First-principles data

Crystal  Space group  Method  Mean distance from K to its 10 nearest neighbours [Å]
CsKZnSiTe4  I222  DFT-HSE06  3.772